Computed values

rock-salt ZrC [Fm-3m] was studied in DFT-PBEsol, where its lattice constant a equals 4.671 Å, its density equals 6.726 g/cm³, its mean distance to the nearest neighbour equals 2.336 Å and its mean distance from Zr to its 6 nearest neighbours equals 2.336 Å. In experiments on it, a = 4.698 Å (B1 (NaCl), MC_x) and the density is 6.73 g/cm³.